When a (001)-oriented TaPt8 surface [I4/mmm] (3.9-Å-thick slab) is calculated with DFT (r2SCAN), the mean distance to the nearest neighbour is 2.624 Å, the distance between the film's outermost nuclei is 2.357 Å and the shortest distance between two atoms is 2.623 Å.
We ran DFT-PBEsol on a slab cut parallel to the (001) plane of BaIrAs2 (~11 Å thick, indexed on the ordered crystal's axes, outermost Ir replaced by Ru) and found that its mean distance to the nearest neighbour is 2.658 Å, its height between the outermost atoms is 9.106 Å and its distance from a replaced site to the nearest atom of the rest of the film is 2.348 Å.
When a (110)-oriented half-Heusler HoPdBi surface (4.7-Å-thick slab) is calculated with DFT-PBEsol, the mean distance to the nearest neighbour is 2.700 Å, the distance between the film's outermost nuclei is 2.536 Å and the shortest distance between two atoms is 2.643 Å.
We ran DFT (r2SCAN) on the (11-20) surface of Ba3Au [R-3m] (11.5 Å film) and found that its mean distance to the nearest neighbour is 3.544 Å, its distance between the film's outermost nuclei is 9.361 Å and its shortest distance between two atoms is 3.194 Å.
We ran DFT-PBEsol on a (100)-oriented NbNiSi2 surface [P4/nmm] (7.1-Å-thick slab) and found that its mean distance to the nearest neighbour is 2.376 Å, its distance between the film's outermost nuclei is 5.483 Å and its shortest distance between two atoms is 2.202 Å.
When the (11-20) surface of Hf2CSe [R3m] (10.1 Å film) is calculated with DFT (r2SCAN), the mean distance to the nearest neighbour is 2.324 Å, the distance between the film's outermost nuclei is 9.423 Å and the shortest distance between two atoms is 2.122 Å.
When a (100)-oriented BaMgGaSn2 surface [I-4m2] (7.0-Å-thick slab) is calculated with DFT (r2SCAN), the mean distance to the nearest neighbour is 2.988 Å, the distance between the film's outermost nuclei is 5.288 Å and the shortest distance between two atoms is 2.833 Å.
When a (110)-oriented AuBi surface [Fm-3m] (14.4-Å-thick slab) is calculated with DFT (r2SCAN), the mean distance to the nearest neighbour is 2.888 Å, the distance between the film's outermost nuclei is 12.33 Å and the shortest distance between two atoms is 2.825 Å.